Calculated properties

ZrP2S8(001) surface in P-4n2, No. 118, terminated by a half-occupied layer of S over P, from the bulk band edges; r2SCAN+rVV10; conduction band minimum below the vacuum level 4.54 eV
LaCuO2(10-12) surface in P63/mmc, No. 194, terminated by a half-occupied layer of O over a half-occupied layer of O and CuO, from the bulk band edges; r2SCAN; conduction band minimum below the vacuum level 1.89 eV